DFT results

Ti(N(CH3)2)Cl2 adsorbed on Al-terminated γ-TiAl(110) by rev-vdW-DF2 (remark: this method missed its lab check) => formation energy with Ti(s), CH₄(g), NH₃(g), HCl(g) and H₂(g) as reference species -3.17 eV
Cu(CH3N(CH3)CH2C(CH3)O)(dmap) adsorbed on Al-terminated θ-CuAl2(001), dmap: 1-dimethylamino-2-propoxide by rev-vdW-DF2 (remark: this method missed its lab check; a bond is so stretched that an adsorbate may be little more than its pieces; some starts fell apart, so it may be short-lived) => formation energy with Cu(s), CH₄(g), H₂O(g), NH₃(g) and H₂(g) as reference species 6.05 eV